We ran vdW-DF3-opt2 on Hf₂NbTe₂ (I4/mmm) and found that its formation energy from the elements is -0.58 eV atom⁻¹.

We ran r²SCAN on Sr(H2PO2)2 (C2/c) and found that its formation energy from the elements is -1.63 eV atom⁻¹.

When W₃Mo (Fm3̄m) is calculated with r²SCAN, the formation energy from the elements is 0.00 eV atom⁻¹.

We ran r²SCAN on Tb₃Ni₆Sn₅ (Immm) and found that its formation energy from the elements is -0.52 eV atom⁻¹.

When Fe₅Ge₂ (R3̄m) is calculated with r2SCAN+rVV10, the formation energy from the elements is -0.04 eV atom⁻¹.

We ran r²SCAN on Ti₆TlSb (Amm2) and found that its formation energy from the elements is -0.24 eV atom⁻¹.

When O3-LiCrO₂ is calculated with HSE06, the formation energy from the elements is -2.34 eV atom⁻¹.

When Ti₄N (C2/m) is calculated with r²SCAN, the formation energy from the elements is -0.86 eV atom⁻¹.

We ran r²SCAN on Al₃BC₃ (P6₃/mmc) and found that its formation energy from the elements is -0.21 eV atom⁻¹.

We ran r²SCAN on Hf₅Ga₂C₃ (R3̄m) and found that its formation energy from the elements is -0.91 eV atom⁻¹.

When MnFe₂Al₃ (Pmmm) is calculated with r²SCAN, the formation energy from the elements is -0.25 eV atom⁻¹.

We ran r2SCAN+rVV10 on Cu₂HgSiTe₂Se₂ (C2) and found that its formation energy from the elements is -0.22 eV atom⁻¹.

When Nb₅H₄ (I4/m) is calculated with r²SCAN, the formation energy from the elements is -0.24 eV atom⁻¹.

When BaSr₄Ti₅O₁₅ (P4/mmm) is calculated with r²SCAN, the formation energy from the elements is -3.45 eV atom⁻¹.

When hcp Ru (P63/mmc) is calculated with r²SCAN, the formation energy from the elements is 0.00 eV atom⁻¹.

We ran r²SCAN on Co₃Ni (Pm3̄m) and found that its formation energy from the elements is -0.01 eV atom⁻¹.